DFT results

With r2SCAN+rVV10, we obtain for PbSe(100) on top of ZnAl2S4(100) an ideal work of separation of 0.282 J/m^2, a shortest film–substrate distance of 2.40 Å and an interfacial dipole of -1.08 eV. With r2SCAN+rVV10 with HSE06 band edges, we obtain for hexagonal CdS(10-10) with an Au(110) overlayer (remark: this method failed a lab check: a barrier's change between two metals on one substrate) a Schottky barrier Φn of 0.482 eV and a Schottky barrier Φp of 1.71 eV. In experiments on Au on CdS, the Schottky barrier for electrons is 0.78 eV (n-type, vacuum-cleaved surface, photoelectric). Calculations on amorphous SiO2/HfO2 with an oxide layer of 50% Ge and 50% Th with r2SCAN (remark: a learned potential made the glass) yield a shift in threshold voltage of -0.215 V, an extra thickness of 3.00 Å and an excess energy per cation over the crystalline oxide of 0.415 eV. With r2SCAN+rVV10 with HSE06 band edges, we obtain for the Sr2ZnN2(001)/GaAs(100) heterojunction, coincidence cell 2 a VBO (film relative to the substrate) of -0.440 eV and a CBO (film relative to the substrate) of -0.125 eV. With r2SCAN+rVV10, we obtain for Al(001) on a CaF2(111) substrate (remark: this method failed a lab check: a work of adhesion's change between two substrates) an ideal work of separation of 0.350 J/m^2, an interfacial work of adhesion (bounded above by 2γ of the metal) of 0.350 J/m^2 and an angle of contact of 135 degrees. Calculations on Cu2SiSe3(010) with a NbP(103) overlayer with r2SCAN+rVV10 with HSE06 band edges (remark: this method failed a lab check: a barrier's change between two metals on one substrate) yield a Schottky barrier Φn of 0.723 eV and a Schottky barrier Φp of 0.691 eV. With r2SCAN+rVV10, we obtain for ThSe(100) on top of MgTe2O5(010) (remark: this method failed a lab check: work of separation) an ideal work of separation of 3.46 J/m^2. With r2SCAN+rVV10, we obtain for RbF(100) on top of TbN(100) an ideal work of separation of 0.361 J/m^2, a shortest film–substrate distance of 2.44 Å and an interfacial dipole of -2.19 eV. With r2SCAN+rVV10 with HSE06 band edges, we obtain for Fm-3m Pt(111) on P-3m1 SrMg2Bi2(0001) (remark: this method failed a lab check: a barrier's change between two metals on one substrate) a Schottky barrier Φn of 0.445 eV. Calculations on the GdScO3(100)/YScO3(100) heterojunction with r2SCAN+rVV10 with HSE06 band edges (remark: 4f levels left out) yield a VBO (film relative to the substrate) of 0.0289 eV and a CBO (film relative to the substrate) of 0.00853 eV. Calculations on BaPd(010) on top of Al(111) with r2SCAN+rVV10 yield an ideal work of separation of 1.40 J/m^2, a shortest film–substrate distance of 2.43 Å and a contact potential across the interface of -1.96 eV. Calculations on Pnma Pd3B(010) on P63/mmc Ru(10-11), fit 2 with r2SCAN+rVV10 yield an ideal work of separation of 3.96 J/m^2, a shortest film–substrate distance of 2.64 Å and a contact potential across the interface of -0.648 eV. Calculations on Fm-3m Ag(111) on R-3 CrI3(0001) with r2SCAN+rVV10 yield a shortest film–substrate distance of 2.88 Å and an interfacial dipole of -0.573 eV. Calculations on Zn3Mo2O9(10-2) with a ZrN(100) overlayer with r2SCAN+rVV10 with HSE06 band edges (remark: this method failed a lab check: a barrier's change between two metals on one substrate) yield a Schottky barrier Φn of 1.01 eV and a Schottky barrier Φp of 3.39 eV. Calculations on CoSb3(110) with a Rh(110) overlayer with r2SCAN+rVV10 with HSE06 band edges (remark: this method failed a lab check: a barrier's change between two metals on one substrate) yield a Schottky barrier Φn of 0.597 eV and a Schottky barrier Φp of 0.197 eV. Calculations on SrPdPtBi2 (space group P21/m) with r2SCAN+rVV10 yield an E_form of -0.62 eV atom⁻¹. Calculations on the SrCaGe(100)/Ba5Ta4O15(0001) heterojunction with r2SCAN+rVV10 with HSE06 band edges yield a VBO (film relative to the substrate) of 4.12 eV and a CBO (film relative to the substrate) of 0.624 eV. With r2SCAN+rVV10, we obtain for Ta6S(10-1) on top of triclinic HfZrO4(001) [baddeleyite (001)] (remark: this method failed a lab check: work of separation) an ideal work of separation of 2.34 J/m^2. Calculations on Ni2HfSb (space group P63/mmc) with r2SCAN yield a shear modulus G of 69 GPa and a Young's modulus of elasticity of 182 GPa. Calculations on the cubic ZnS(110)/Y2SiO5(20-1) heterojunction with r2SCAN+rVV10 with HSE06 band edges yield a VBO (film relative to the substrate) of 1.77 eV and a CBO (film relative to the substrate) of -1.39 eV. With a dielectric-dependent hybrid + SOC, we obtain for the junction between SrTi0.75Zr0.25O3 and KNbO3, (001) orientation, at the in-plane lattice constant of SrTiO3 (remark: this method failed a lab check: barrier for electrons) a CBO (second layer relative to the first layer) of -0.662 eV. Calculations on Cs2Se3(010) on top of GaAs(110), coincidence cell 4 with r2SCAN+rVV10 yield an ideal work of separation of 0.203 J/m^2, a shortest film–substrate distance of 3.75 Å and an interfacial dipole of -1.12 eV. Calculations on P4/mmm NbRu(101) on R-3m PdCoO2(0001), fit 3 with r2SCAN+rVV10 yield an ideal work of separation of 5.47 J/m^2, a shortest film–substrate distance of 2.48 Å and a contact potential across the interface of -0.00239 eV. With r2SCAN+rVV10, we obtain for cubic NbN(100) on top of GdGaO3(001) (remark: this method failed a lab check: work of separation) an ideal work of separation of 2.09 J/m^2.